fergusonite lutetium niobate, -1% uniaxial strain along [010]; r²SCAN+SOC; hole effective mass (harmonic mean over directions): 1.965 m0; E(ε) − E(0): 0.808 meV atom⁻¹; uniaxial tensile stress (negative in compression): -2.205 GPa